Vanadium (V, which isn't a vacancy) on Al's site in wurtzite AlN in P63mc (charge +1, spin 1/2, about Cs symmetry, nucleus: V with 4 N at 1.87 to 1.91 Å, part of the defect and with the most spin) was studied in HSE06 (remark: transition-metal guests' couplings missed their lab check; sensitive to the k-mesh; the orbital term is left out, and may be large), where its ⁵¹V HFC tensor eigenvalue with the smallest absolute value equals 16.8 MHz, its ⁵¹V principal hyperfine parameter Aii of intermediate magnitude equals 17.5 MHz, its ⁵¹V HFC tensor eigenvalue with the largest absolute value equals -289 MHz and its ⁵¹V isotropic HFCC (core polarisation only) equals -239 MHz.